1. MoS₂ (C2/m): DFT-PBE enthalpy of formation -0.71 eV per atom; vs experiment: MoS2 (molybdenite, P63/mmc): formation enthalpy -271.8 kJ/mol (298.15 K)
2. Cl₃Cs₂Rb (Immm): r2SCAN+rVV10 enthalpy of formation -2.29 eV per atom
3. PtSnTe (Pca2₁): r2SCAN+rVV10 enthalpy of formation -0.58 eV per atom
4. CsGeBr2Cl (Cm): rev-vdW-DF2 enthalpy of formation -1.28 eV per atom
5. Cs3Au3Sb2 (R-3m): HSEsol enthalpy of formation -0.50 eV per atom
6. Co₃NiY₂ (R-3m): DFT-r2SCAN enthalpy of formation -0.18 eV per atom
7. NaCuV2Cl6 (R3): r2SCAN+U enthalpy of formation -1.48 eV per atom
8. Fe₃LiO₄ (P1): r2SCAN+U enthalpy of formation -1.67 eV per atom